DFT results

4H-silicon carbide, F–S defect pair (Fᵢ–S_C), 4H polytype, charge 0, spin 1/2, on the hexagonal site of C, about Cs symmetry, nucleus: Si with 4 C at 1.87 to 1.89 Å, 3.12 Å from the atom with the most spin, mean of 2 alike | r2SCAN on HSE06 geometries (remark: probably depends on the cell's size; rough, as it's sensitive to the k-mesh; the isotropic part lacks core polarization) | isotropic ²⁹Si hyperfine coupling a -22.5 MHz | axial ²⁹Si hyperfine coupling b (A∥ = a + 2b) -1.52 MHz